Computed values

compound & space group & case & functional & surface energy per unit area [J/m^2] \\
\hline
MgRhSi$_2$ (010) surface & Cmcm & 4.5 Å film & r2SCAN meta-GGA & 1.3 \\
Cd$_4$HgS$_3$Se$_2$ (010) surface & R3m & 6.3 Å film & DFT (PBEsol) & 0.4 \\